{"compound": "Ru(0001) slab with H adatoms in threefold fcc sites at full monolayer coverage", "system": "C atom (in C9H24NO3Si, which has no bond to the surface; bonded to 2 H and 2 C) of reacted (3-aminopropyl)triethoxysilane (turned into C9H24NO3Si (with H from the slab, with no bond to the surface)), at a coverage of 0.63/nm²", "method": "r²SCAN ΔSCF on r²SCAN+rVV10 geometries", "remark": "its lab check passed, but had no case like this; other products may be lower; the hole is probably overscreened in this small cell", "binding energy of the C 1s photoemission line (zero at the Fermi level, calibrated using one measured line) [eV]": 286.12}
{"compound": "α-quartz SiO2(10-10) with 7.6 vicinal silanols per nm²", "system": "surface O atom (bonded to H and Si, and to Hf of the adsorbate; donating an H bond to Cl; level with the adsorbate-free surface's top heavy atom; one of 2 alike) beside the adsorbed product of the step O-H* + HfCl4 → O-HfCl3* + HCl, at a coverage of 0.76/nm²", "method": "r²SCAN+rVV10", "remark": "the product may have lower forms", "O-H bond distance [angstrom]": 0.97, "O-Si bond distance [angstrom]": 1.64, "surface–adsorbate O–Hf bond length [angstrom]": 2.55, "H···acceptor distance of the hydrogen bond donated to Cl [angstrom]": 2.28}
{"compound": "the gas-phase ion-pair formation e⁻ + SeCl(NH2) → SeCl⁺ + NH2⁻ + e⁻", "method": "ωB97M-V//ωB97X-D3(BJ)", "remark": "not checked against measurements", "0 K thermochemical threshold energy [eV]": 11.24}
{"compound": "wurtzite-structure GaN containing 16.7 at.% calcium and 16.7 at.% titanium relative to total cations", "system": "(0001) epitaxial film, 0% biaxial strain, alloy modeled by one Ga₃₂Ca₈Ti₈N₄₈ SQS", "method": "r²SCAN+rVV10", "remark": "not checked against measurements", "electromechanical coupling coefficient k_t² [%]": 4.4}
{"compound": "silicon-I", "system": "C_Si–Hᵢ pair, charge -1, C3v symmetry, local vibrational mode: the highest of 4, mainly a stretch of C-H", "method": "r2SCAN", "KE(defect H)/KE(mode)": 0.93, "KE(defect C)/KE(mode)": 0.07, "tilt of the defect H atom's oscillation direction away from ⟨111⟩ [°]": 1}
{"compound": "the gas-phase dissociation Al(OH)⁺ → Al + OH⁺", "method": "ωB97M-V//ωB97X-D3(BJ)", "remark": "not checked against measurements", "dissociation energy D_0 [eV]": 9.59}
{"compound": "IGZO (InGaZnO₄)", "space_group": "#10", "system": "Oᵢ, Ga and Zn ordered in rows, charge +1, spin 1/2, about Cs symmetry, nucleus: In with 6 O at 2.12 to 2.31 Å, 2.31 Å from the atom with the most spin", "method": "HSE06", "remark": "the state is in doubt; the isotropic part lacks core polarization", "smallest-magnitude principal component of the indium-115 hyperfine interaction [MHz]": -16.4, "indium-115 hyperfine tensor eigenvalue with the second-largest absolute value [MHz]": -16.6, "¹¹⁵In HFC tensor principal value of greatest magnitude [MHz]": -18.4}
{"compound": "isolated neutral V–In atom pair", "system": "lowest electronic state found, unrestricted calculation", "method": "scalar-relativistic r²SCAN", "expectation value of S² at a separation of 0.6 Å": 2.02, "expectation value of S² at a separation of 0.7 Å": 2.02, "expectation value of S² at a separation of 0.8 Å": 2.02, "expectation value of S² at a separation of 0.9 Å": 2.02, "expectation value of S² at a separation of 1 Å": 2.02, "expectation value of S² at a separation of 1.1 Å": 6.01}
{"compound": "isolated neutral Mn–Kr atom pair", "system": "lowest state found, V(r)/(Z_1Z_2e²/4πε_0r)", "method": "scalar-relativistic r²SCAN", "remark": "not checked against measurements", "screening function at an interatomic distance of 1.2 Å": 0.00472, "screening function at an interatomic distance of 1.3 Å": 0.00344, "screening function at an interatomic distance of 1.4 Å": 0.00252, "screening function at an interatomic distance of 1.5 Å": 0.00187, "screening function at an interatomic distance of 1.6 Å": 0.00140, "screening function at an interatomic distance of 1.8 Å": 0.000750}
{"compound": "single Ni atom on freestanding 1H-MoSe₂ monolayer with an Se divacancy formed by removing the top and bottom Se atoms of one column", "system": "adsorbed state, 79-atom supercell of the sheet", "method": "HSE06+rVV10 on r²SCAN+rVV10 geometries", "ε_HOMO relative to E_vac on the atom's side [eV]": -5.69, "ε_LUMO relative to E_vac on the atom's side [eV]": -4.09}
{"compound": "reaction COS(g) → CO(g) + S(g)", "method": "B2GP-PLYP-D3(BJ)//ωB97X-D3(BJ)", "remark": "not checked against measurements", "BDE at 0 K [eV]": 3.22}
{"compound": "amorphous In-Ga-Zn oxide (In:Ga:Zn = 3:1:2)", "system": "O atom (bonded to 1 In, 1 Ga and 1 Zn; to 1 In, 1 Ga and 2 Zn without the defect; 3.10 Å from the defect) at interstitial H (charge +1; as a hydroxyl; nearest metals In at 2.5 Å, Zn at 2.5 Å, Zn at 2.5 Å, Ga at 2.7 Å and Ga at 3.0 Å)", "method": "LAK on r²SCAN geometries", "remark": "such values missed their lab check; a learned potential made the glass", "¹⁷O quadrupole coupling constant (C_Q) [MHz]": 3.57}
{"compound": "gas-phase negative ion formation via e⁻ + NbO(NH₂)₃ → Nb(NH₂)₃⁻ + O", "method": "CCSD(T)//ωB97X-D3(BJ)", "remark": "not checked against measurements; some of this molecule's thresholds have a large triples correction; a structure keeps a stray imaginary mode; a ground state's spin is unsure", "0 K thermochemical threshold energy [eV]": 7.85}
{"compound": "gas-phase dissociative electron attachment e⁻ + SiCl(NMe2)2 → SiCl(NMe2)⁻ + NMe2", "method": "PBE0-D3(BJ)//ωB97X-D3(BJ)", "remark": "not checked against measurements", "0 K thermochemical threshold energy [eV]": 1.65}
{"compound": "gaseous [Zn(NEt2)2]2", "method": "PBE0-D3(BJ)", "dipole moment [D]": 0.42, "E(HOMO) [eV]": -5.26, "calculated ε_LUMO − ε_HOMO [eV]": 5.02, "zero-point energy (ZPE) [kJ/mol]": 1458.9, "standard molar entropy at 298 K [J/(mol K)]": 825, "harmonic wavenumber of the strongest infrared band [cm⁻¹]": 2936}
{"compound": "sublimation Zn2(C10H12NO)2(Et)2(s) → Zn2(C10H12NO)2(Et)2(g) (C10H12NO has SMILES CC(C)N=c1cccccc1[O-])", "system": "P1̄ phase, molecular solid, 1 formula unit in each primitive cell", "method": "r²SCAN-D4//rev-vdW-DF2", "remark": "the same calculation in rev-vdW-DF2 missed its lab check on differences between like compounds", "vibrationless sublimation energy Δ_subE at 0 K [kJ/mol]": 170.4, "enthalpy of sublimation at 298 K, estimated as the static sublimation energy minus 2RT [kJ/mol]": 165.4, "D4 London dispersion contribution to the sublimation energy (no vibrations) [kJ/mol]": 107.8}
{"compound": "GaAs", "space_group": "F-43m", "system": "Si on As's site at the Ga core of the 90° Shockley partial, Burgers vector 1/6⟨112⟩, line along ⟨110⟩, glide plane (111), core structure: glide set, with the double-period reconstruction, one defect per 16.0 Å of line", "method": "HSE06 on r²SCAN geometries", "remark": "the same calculation in r2SCAN missed its lab check in Si; includes the potential of a charged line, which depends on the cell", "segregation energy from the bulk (charge state -1) to the dislocation core (charge state +1), Fermi level at mid-gap, sign chosen so that positive means attraction [eV]": 0.13, "binding energy to the dislocation in charge state -1 (positive = attractive) [eV]": 0.02}
{"compound": "the first transition state in the aqueous cleavage of the B-O bond of [B(OH)3-OSiH3]⁻ (a cluster model of borosilicate glass) by F⁻", "system": "3 further explicit waters, etchant at 1 mol/L, dissociative path; at this point: B-O breaks", "method": "ωB97M-V/SMD//B3LYP-D4", "remark": "continuum solvation is poor at so high a charge", "Wiberg bond index (WBI) for the B-O bond to the departing group": 0.25, "central B atomic charge (IAO) [e]": 0.89, "leaving O atom charge (IAO) [e]": -1.00}
{"compound": "amorphous Si3N4 with 4.3 NH2 and 4.3 NH per nm²", "system": "reaction N-H* + Hf(NMe2)4 → N-Hf(NMe2)3* + HNMe2 (Hf(NMe2)4 = tetrakis(dimethylamido)hafnium) at a full inhibitor layer of butylamine (bound by BuNH2 → C4H11N*; 1.7 per nm²), less one molecule per cell,, 1.16 nm² cell, gas at 10 Pa", "method": "transition-state theory on rev-vdW-DF2//r²SCAN+rVV10", "remark": "not checked against measurements; its edge-sharing tetrahedra may be unusually reactive; one patch of a glass that a learned potential made; the slab has a lower form; with estimated vibrations", "Arrhenius activation energy for reaction from the adsorbed state (250 °C) [eV]": 0.34, "log10 k_fwd (k_fwd in s⁻¹, adsorbed reactant) at 250 °C": 9.8, "log10 of the reaction probability per impingement at T = 250 °C": -3.1}
{"compound": "gas-phase reaction Ni(tmeda)Cl2 → Ni(CH3N(CH2)CH2CH2N(CH3)CH3)Cl + HCl", "system": "tmeda: tetramethylethylenediamine", "method": "PBE0-D3(BJ)", "remark": "the same calculation in ωB97M-V missed its lab check on main-group barriers; the saddle lies below the separated products; a bond opens before this saddle, over an unknown barrier", "ΔH‡(298 K), single step [kJ/mol]": 200.1, "one-step entropy of activation (298 K, 1 bar) [J/(mol K)]": 1}
{"compound": "polar o-ZrO₂ co-doped on the cation sublattice with Y (12.5%) and Ta (12.5%)", "system": "cell relaxed to zero stress, single Zr₂₄Y₄Ta₄O₆₄ SQS, all units switched together through Pbcm, oxygen penetrating the cation planes", "method": "PBEsol", "remark": "not checked against measurements", "ferroelectric switching energy barrier [meV per formula unit]": 127.9, "total energy change on polarization reversal with the dopant configuration frozen [meV per formula unit]": -0.1, "Psp (half the switching charge along c) [μC cm⁻²]": 67.0}
{"compound": "transition state for gas-phase oxidative addition of Si₂H₆ to Ni(CO)₃ to give Ni(SiH₃)₂(CO)₃", "system": "singlet pathway", "method": "ωB97X-D3(BJ)", "magnitude of ν_imag [cm⁻¹]": 196, "total Hirshfeld charge of the reactant 1 fragment [e]": 0.00}
{"compound": "surface reaction Hf(NH₂)I₂_ads → HfI₂_ads + NH₂_ads at the Hf/N-terminated (100) surface of HfN", "method": "optB88-vdW//rev-vdW-DF2", "remark": "this method puts whole depositions too far uphill; the program warned about an electronic state", "reaction energy relative to isolated adsorbed species, without coadsorbate interactions [eV]": 0.61}
{"compound": "organosilicate glass (SiCOH) with CH3/Si = 1/3 (Si₃₀C₁₀O₅₅H₃₀ model)", "system": "reaction Si-CH3 + NH3 → Si-NH2 + CH4 of one molecule with one Si-CH3 bond, for one 1.83 Å Si–C bond selected for low product energy, attacked Si coordinated by 3 O and 1 C, leaving C by 3 H and 1 Si, at 109°, 112° and 113° to the breaking bond", "method": "r²SCAN+rVV10", "remark": "this method missed its lab check on reaction energies; the glass is a bond-switching model", "ΔGr (byproduct removed to the gas phase, T = 25 °C, pi = 1 bar for every gas) [eV]": -0.85, "ΔGr (byproduct removed to the gas phase, T = 400 °C, pi = 1 bar for every gas) [eV]": -0.82, "ΔGr (byproduct removed to the gas phase, T = 900 °C, pi = 1 bar for every gas) [eV]": -0.78}